Calculated properties

bare (100) face of Ir, recoil ejection of Ir from the surface, kick along the outward normal to the Ir atom, which has 8 Ir-Ir bonds to the surface and is outermost, 1.18 nm² cell at 0 K, one trajectory after a recoil of 9.032 eV | r2SCAN molecular dynamics | Ir restoring force (t = 17.32 fs): 3.24 eV/Å | Ir restoring force (t = 37.23 fs): 2.20 eV/Å | Ir restoring force (t = 59.12 fs): 3.11 eV/Å | Ir restoring force (t = 79.94 fs): 2.91 eV/Å | Ir restoring force (t = 109.92 fs): 2.32 eV/Å | Ir restoring force (t = 145.58 fs): 1.57 eV/Å